First-principles data

LaMn2Al2C (P4/mmm), neutral Al-on-Mn antisite, 24-atom cell
functional: r2SCAN
remark: doubtful: the cell may not be fully relaxed
N(E) within ~0.4 eV of EF: 0.487 states/eV per atom
degree of spin polarisation around EF: 11.76 %
net spin magnetic moment per cell: 13.81 Bohr magnetons
largest local magnetic moment (spin contribution): 2.472 Bohr magnetons